DFT results

Task: estimate the HSE06 result for MoAl$_{2}$ [Cmmm].
Answer: compression modulus 154 GPa

Q: What does HSE06+D3(BJ) give for La$_{2}$SeF$_{2}$Cl$_{2}$ [R$\bar{3}$m]?
A: The compression modulus is 49 GPa.

Q: What does r2SCAN give for Mg$_{2}$BC$_{2}$ [I4/mmm]?
A: The compression modulus is 112 GPa.

Task: estimate the PET-OMat-S (machine-learned potential) result for Nb$_{2}$PtAu [I4/mmm].
Answer: compression modulus 195 GPa

Task: estimate the MACE-MPA-0 (machine-learned potential) result for In$_{4}$Al$_{2}$NSb$_{5}$ [Pm].
Answer: compression modulus 47 GPa

Task: estimate the PET-MAD-S 1.6 (machine-learned potential) result for Ru$_{2}$GaP [P4/mmm].
Answer: compression modulus 224 GPa

Task: estimate the MACE-MPA-0 (machine-learned potential) result for SnPAsO$_{6}$ [P312].
Answer: compression modulus 123 GPa

Task: estimate the EAM (force field) result for Au3CuAg2 [C2/m].
Answer: compression modulus 148 GPa